Task: estimate the HSE result for Sb_{Bi} (site 2 of 2) in Bi2 O6 Pd1 Sr1 (R3, No. 146) (site fraction 1/8) (remark: doubtful: the cells may differ in a second way, such as a distortion that only some of them made, so their differences needn't come from the stated change).
Answer: calculated largest gap near EF 1.845 eV and calculated HOMO-LUMO energy gap ΔEHL 1.845 eV

Q: What does r²SCAN give for I_{S} (site 2 of 3) in Cd2 Mg2 S3 Se1 (P3m1, No. 156) (site fraction 1/12)?
A: The calculated largest gap near EF is 1.763 eV and the calculated HOMO-LUMO energy gap ΔEHL is 0.000 eV.

Task: estimate the HSE result for Au_{Mg} in Mg1 N4 W1 Zn2 (I-42m, No. 121) (site fraction 1/5).
Answer: calculated largest gap near EF 1.722 eV, calculated HOMO-LUMO energy gap ΔEHL 1.083 eV, total magnetic moment per cell 1 μB and largest single-site spin moment (m_max) 0.354 μB

Q: What does HSE give for Ga5 N6 Sc1 (P3m1, No. 156)?
A: The calculated largest gap near EF is 3.334 eV and the calculated HOMO-LUMO energy gap ΔEHL is 3.334 eV.